NbZnGa [P4/nmm, No. 129], (0 0 1) face, thickness t = 13.6 Å by HSE -> computed bandgap 0.00 eV
Hf2ZrPd4As4 [I-42m] by HSE -> computed bandgap 0.75 eV